Calculated properties

According to r2SCAN-D4//ωB97X-D3(BJ), gaseous VH4⁺ (triplet, rearranged, cation of: vanadium tetrahydride) (remark: the singlet is spin-contaminated, so the true gap may differ much) has an E(singlet) − E(triplet) of 0.34 eV.

According to HSE06-D3(BJ)//r2SCAN+rVV10, the reaction SiMe2(tBu)(NMe2) → SiMe2(tBu)* + NMe2* (with further changes of bonds; SiMe2(tBu)(NMe2) = (tert-butyl)(dimethylamino)dimethylsilane) on amorphous HfO2 with 6.7 OH/nm² (1.19 nm² supercell) (remark: r2SCAN+rVV10 missed its lab check on barriers; a lower path may exist; one patch of a glass that a learned potential made) has an Ea from the adsorbed state of 2.14 eV and an ETS relative to the separated reactants of 0.81 eV.